Computed values

- Co2Ge [Pnma]: r2SCAN E_f -0.04 eV/atom
- CoCu2Al8 [C2/m]: r2SCAN E_f -0.15 eV/atom